DFT results

Within DFT (r2SCAN), Sr8Rh3RuO16 (I-4) is found to have a field gradient Vzz (Ru) of 0.82 ×10²¹ V/m², a field gradient's asymmetry (Ru) of 0.00, a quadrupole coupling size (Ru) of 9.07 MHz and a highest NQR line (Ru) of 2.72 MHz. Within r2SCAN+rVV10, SnS2 (Ibam) is found to have a field gradient Vzz (Sn) of -6.69 ×10²¹ V/m², a field gradient's asymmetry (Sn) of 0.82, a field gradient Vzz (S) of -16.5 ×10²¹ V/m², a field gradient's asymmetry (S) of 0.48, a quadrupole coupling size (S) of 27.7 MHz and a highest NQR line (S) of 14.4 MHz. Within DFT (r2SCAN), Fe2Co3Pt3 (Pmmm) is found to have a field gradient Vzz (Fe) of 0.94 ×10²¹ V/m² and a field gradient's asymmetry (Fe) of 0.73. Within DFT (r2SCAN), Mn3Fe2Ge3 (P6_3/mcm) is found to have a field gradient Vzz (Mn) of -1.44 ×10²¹ V/m², a field gradient's asymmetry (Mn) of 0.16, a quadrupole coupling size (Mn) of 11.5 MHz, a highest NQR line (Mn) of 3.43 MHz, a field gradient Vzz (Fe) of -3.22 ×10²¹ V/m² and a field gradient's asymmetry (Fe) of 0.00.